Sc3Ag2RhGe3 in Amm2 by TM (remark: doubtful: it includes the strain energy of another functional's geometry) → formation energy -0.74 eV atom⁻¹
LiCu<sub>2</sub>TaS<sub>4</sub> in P-42m, #111 by PBEsol → formation energy -0.81 eV atom⁻¹
Hf<sub>2</sub>Ru in P4/mmm, #123 by r²SCAN+rVV10 (remark: doubtful: it includes the strain energy of another functional's geometry) → formation energy -0.55 eV atom⁻¹
Ba<sub>3</sub>Sc<sub>2</sub>Bi<sub>4</sub> in C2/m, #12 by HSE06 → formation energy -0.98 eV atom⁻¹
Cu<sub>11</sub>Al in P-62m, #189 by HSE06 (remark: doubtful: it includes the strain energy of another functional's geometry) → formation energy -0.05 eV atom⁻¹
Mg<sub>4</sub>Co in C2/c, #15 by LDA (remark: doubtful: it includes the strain energy of another functional's geometry) → formation energy 0.08 eV atom⁻¹
VCr<sub>4</sub>Ir<sub>5</sub> in P4/mmm, #123 by vdW-DF-C09 (remark: doubtful: it includes the strain energy of another functional's geometry) → formation energy -0.26 eV atom⁻¹
Sr<sub>2</sub>OsRhO<sub>6</sub> in R-3, #148 by PBEsol → formation energy -1.82 eV atom⁻¹
IrSn3Pb in Aem2 by r2SCAN → formation energy -0.09 eV atom⁻¹
CsRbAg6Te2S2 in Cm by MACE-MPA-0 (machine-learned potential) → formation energy -0.41 eV atom⁻¹
Ca<sub>4</sub>Ru<sub>2</sub>CoIrSn<sub>8</sub> in Cm, #8 by BEEF-vdW (remark: doubtful: it includes the strain energy of another functional's geometry) → formation energy -0.39 eV atom⁻¹
Li2InSbSe4 in I-4m2 by PBEsol → formation energy -0.71 eV atom⁻¹
Ba<sub>2</sub>NiCu in R3m, #160 by PBEsol → formation energy -0.01 eV atom⁻¹
Hf<sub>3</sub>Ti<sub>2</sub>NbCoSb<sub>2</sub> in Amm2, #38 by PBEsol → formation energy -0.43 eV atom⁻¹
Mn<sub>3</sub>Fe<sub>4</sub>Co<sub>2</sub>Ni in Pmmm, #47 by r2SCAN (remark: doubtful: it includes the strain energy of another functional's geometry) → formation energy 0.28 eV atom⁻¹
MgCdZn<sub>2</sub>S<sub>4</sub> in I-42m, #121 by PBEsol → formation energy -0.90 eV atom⁻¹